crystal; case; functional; Bader charge of the reacting Ti atom at the transition state [e]; Bader charge of the reacting Ru atom at the transition state [e]; Bader charge of the reacting C atom at the transition state [e]
clean TiN(100); "reaction RuCpEt(CO)2 → Ru(C5H5)(CO)2* + Et* (RuCpEt(CO)2 = dicarbonyl(cyclopentadienyl)(ethyl)ruthenium) at a full inhibitor layer of aniline (bound by aniline → C6H6N* + ½ H2; 4.5 per nm²), less one molecule per cell,, 1.78 nm² cell"; r2SCAN+rVV10; 1.89; 0.80; -0.31